Computed values

HSE06 ΔSCF on r2SCAN geometries predicts that the point defect P$_{\mathrm{Ga}}$ in zinc-blende gallium monoarsenide in #216 (charge 0, atom: As with 3 Ga at 2.42 Å, 2.2 Å from the defect) (remark: such values missed their lab check; metastable, as the same atoms form a lower defect; one k-point can split like atoms by about 0.3 eV) has a core-level As 3d binding-energy shift (relative to the perfect crystal) of -0.72 eV.